DFT results

Formula & System & Method & Remark & Result \\
\hline
splitting of an adsorbed CCHCHC molecule into 2 CHC adspecies on Al/Ir-terminated IrAl(110) & - & RPBE//rev-vdW-DF2 & - & energy barrier for the surface reaction from the adsorbed initial state 1.90 eV \\
the reaction TaNI* → TaN* + I* on N-terminated ε-TaN(10-11) & - & optB88-vdW//rev-vdW-DF2 & the same calculation in rev-vdW-DF2 missed its lab check & energy barrier for the surface reaction from the adsorbed initial state 0.15 eV \\
reaction Ru(tmm)* → Ru(CH2C(CH)CH2)* + H* on Ru(0001) & tmm: trimethylenemethane & rev-vdW-DF2 & this method missed its lab check & energy barrier for the surface reaction from the adsorbed initial state 0.43 eV \\
Ir(PF3)4* → Ir(PF3)3* + PF3* on Si-terminated IrSi(011) (lattice parameters b < a < c) & - & rev-vdW-DF2 & this method missed its lab check & energy barrier for the surface reaction from the adsorbed initial state 0.19 eV \\
the reaction CH3CCH* → CH3CC* + H* on Cu(111) & - & rev-vdW-DF2 & this method missed its lab check & energy barrier for the surface reaction from the adsorbed initial state 1.57 eV; transition-state level on the energy profile, with the gas-phase reactant as zero 0.21 eV \\
bond scission of adsorbed SiCl2 that gives SiCl* and Cl* on iridium (111) & - & r2SCAN+rVV10//rev-vdW-DF2 & the same calculation in rev-vdW-DF2 missed its lab check & energy barrier for the surface reaction from the adsorbed initial state 0.22 eV; transition-state level on the energy profile, with the gas-phase reactant as zero -3.97 eV \\
the reaction SiHI3* → SiHI2* + I* on Si-terminated TaSi2(10-12) & - & optB88-vdW//rev-vdW-DF2 & the same calculation in rev-vdW-DF2 missed its lab check & energy barrier for the surface reaction from the adsorbed initial state 0.22 eV; transition-state level on the energy profile, with the gas-phase reactant as zero -0.55 eV \\
decomposition of surface-bound Nb(CH3O)5 to surface-bound Nb(CH3O)4 and CH3O on silicon-terminated NbSi2(10-12) & - & RPBE//rev-vdW-DF2 & the saddle has no imaginary mode on a rigid slab; the top lies below the separated reactants or products & energy barrier for the surface reaction from the adsorbed initial state -0.05 eV; transition-state level on the energy profile, with the gas-phase reactant as zero -0.13 eV \\
AlH(N(CH3)3)* dissociation to Al(N(CH3)3)* and H* on the Co(0001) surface & - & r2SCAN+rVV10//rev-vdW-DF2 & the same calculation in rev-vdW-DF2 missed its lab check & energy barrier for the surface reaction from the adsorbed initial state 0.05 eV \\
reaction Mo(N(CH3)2)2(NH)* → Mo(HN(CH3)2)(N(CH3)2)N* on Mo/N-terminated β-Mo2N(001) & - & RPBE//rev-vdW-DF2 & - & energy barrier for the surface reaction from the adsorbed initial state 0.92 eV \\
the reaction CO2* → CO* + O* on Mo/Si-terminated tetragonal MoSi2(110) & - & rev-vdW-DF2 & this method missed its lab check & energy barrier for the surface reaction from the adsorbed initial state 0.28 eV; transition-state level on the energy profile, with the gas-phase reactant as zero -0.67 eV \\
reaction CoCp(CO)* → Co(CO)* + (Cp)* on Si-terminated CoSi2(111) & - & optB88-vdW//rev-vdW-DF2 & the same calculation in rev-vdW-DF2 missed its lab check & energy barrier for the surface reaction from the adsorbed initial state 0.30 eV \\
elementary step Mo(CH2CHCHCH2)* + * → Mo* + CH2CHCHCH2* on Mo(110) & - & r2SCAN+rVV10//rev-vdW-DF2 & the same calculation in rev-vdW-DF2 missed its lab check & energy barrier for the surface reaction from the adsorbed initial state 0.72 eV \\
the reaction CN* → C* + N* on Si-terminated TiSi(210) (axes b < c < a) & - & rev-vdW-DF2 & this method missed its lab check & energy barrier for the surface reaction from the adsorbed initial state 1.56 eV \\
BO* → B* + O* dissociation on Si-terminated RhSi(011) (MnP type, axes b < a < c) & - & rev-vdW-DF2 & this method missed its lab check & energy barrier for the surface reaction from the adsorbed initial state 2.55 eV \\
bond scission of adsorbed CH3NC(CH3)O that gives CH3C(O)NCH2* and H* on rhodium (111) & - & r2SCAN+rVV10//rev-vdW-DF2 & the same calculation in rev-vdW-DF2 missed its lab check; the slab's lower magnetic state isn't used & energy barrier for the surface reaction from the adsorbed initial state 0.59 eV \\
bond scission of adsorbed SiCl3OH that gives SiCl3* and OH* on Si-terminated WSi2(112) with the tetragonal crystal structure & - & optB88-vdW//rev-vdW-DF2 & the same calculation in rev-vdW-DF2 missed its lab check; the saddle is mainly another motion than the bond's breaking & energy barrier for the surface reaction from the adsorbed initial state 0.63 eV; transition-state level on the energy profile, with the gas-phase reactant as zero 0.00 eV \\
surface dissociation step TiCl3* + * → TiCl2* + Cl* on N/Ti-terminated TiN(100) & - & rev-vdW-DF2 & this method missed its lab check & energy barrier for the surface reaction from the adsorbed initial state 0.90 eV \\
dissociation step C2(a) → 2 C(a) on NiSi(111) with an outermost layer of Ni and Si atoms & - & optB88-vdW//rev-vdW-DF2 & the same calculation in rev-vdW-DF2 missed its lab check & energy barrier for the surface reaction from the adsorbed initial state 1.92 eV \\
the reaction AlBrCl* → AlBr* + Cl* on Al-terminated γ-TiAl(110) & - & RPBE//rev-vdW-DF2 & - & energy barrier for the surface reaction from the adsorbed initial state 0.32 eV \\
surface dissociation step Hf(NH2)Br* + * → Hf(NH2)* + Br* on Hf/N-terminated HfN(100) & - & r2SCAN+rVV10//rev-vdW-DF2 & the same calculation in rev-vdW-DF2 missed its lab check; the program warned about an electronic state & energy barrier for the surface reaction from the adsorbed initial state 1.00 eV \\
reaction CH3CH2CH2(a) → CH3CHCH2(a) + H(a) on PtSi(011), Si termination, b < a < c axis convention & - & rev-vdW-DF2 & this method missed its lab check & energy barrier for the surface reaction from the adsorbed initial state 1.28 eV \\
decomposition of surface-bound COOH to surface-bound CO and OH on aluminum-terminated RuAl(100) & - & optB88-vdW//rev-vdW-DF2 & the same calculation in rev-vdW-DF2 missed its lab check & energy barrier for the surface reaction from the adsorbed initial state 0.56 eV \\
CH2N(ads) → HCN(ads) + H(ads) on Si-terminated C54-phase TiSi2(111) & - & RPBE//rev-vdW-DF2 & - & energy barrier for the surface reaction from the adsorbed initial state 0.75 eV \\
Ta(CH3O)* dissociation to Ta* + CH3O* over Al-terminated Al3Ta(110) & - & optB88-vdW//rev-vdW-DF2 & the same calculation in rev-vdW-DF2 missed its lab check & energy barrier for the surface reaction from the adsorbed initial state 0.96 eV \\
SiHOH* → OH* + SiH* on Ru/Si-terminated RuSi(110) with the CsCl structure & - & r2SCAN+rVV10//rev-vdW-DF2 & the same calculation in rev-vdW-DF2 missed its lab check & energy barrier for the surface reaction from the adsorbed initial state 1.37 eV \\
CHCHCCHCH* → CHCHC* + C2H2* on Ni-terminated δ-Ni2Si(100) (lattice parameters b < a < c) & - & RPBE//rev-vdW-DF2 & - & energy barrier for the surface reaction from the adsorbed initial state 1.55 eV \\
H–I bond scission of HI* to H* + I* over W(110) & - & r2SCAN+rVV10//rev-vdW-DF2 & the same calculation in rev-vdW-DF2 missed its lab check; the saddle is mainly another motion than the bond's breaking & energy barrier for the surface reaction from the adsorbed initial state 0.01 eV; transition-state level on the energy profile, with the gas-phase reactant as zero -0.98 eV \\
the reaction AlH(CH3)* → AlH* + CH3* on Al/Ni-terminated NiAl(110) & - & r2SCAN+rVV10//rev-vdW-DF2 & the same calculation in rev-vdW-DF2 missed its lab check & energy barrier for the surface reaction from the adsorbed initial state 1.09 eV \\
reaction AlH2(Cp)* → AlH2* + (Cp)* on Al/Rh-terminated RhAl(110) & - & optB88-vdW//rev-vdW-DF2 & the same calculation in rev-vdW-DF2 missed its lab check & energy barrier for the surface reaction from the adsorbed initial state 0.29 eV; transition-state level on the energy profile, with the gas-phase reactant as zero -2.74 eV \\
reaction Cu(acac)2* → Cu(CH3C(O)CHC(CH2)O)(acac)* + H* on Al-terminated θ-CuAl2(001) precovered with 1.6 acac per nm² & 1.83 nm² cell, acac: acetylacetonate & rev-vdW-DF2 & this method missed its lab check on clean surfaces' barriers; the surface itself rearranges; the layer rearranges into a higher form than its reference, and a lower one may exist; it may split as it lands & energy barrier for the surface reaction from the adsorbed initial state 1.08 eV \\
AlI2(ads) → AlI(ads) + I(ads) on Al-terminated Al3Ti(110) & - & RPBE//rev-vdW-DF2 & - & energy barrier for the surface reaction from the adsorbed initial state 0.23 eV \\